DFT results

When a regular Si-Si bond with added 2 F near the interface of SiO2 on Si0.75Ge0.25(001) strained to Si (at a depth of 1.5 Å in the Si0.75Ge0.25 from interface 1) is calculated with r²SCAN (remark: one site in one model; one charge is only metastable; includes a wider rearrangement of the stack; its depth differs with its charge; the same calculation in HSE06 missed its lab check), the transition level above valence band of Si0.75Ge0.25 (+2/0) is -0.52 eV and the transition level above valence band of Si0.75Ge0.25 (+1/0) is -0.82 eV.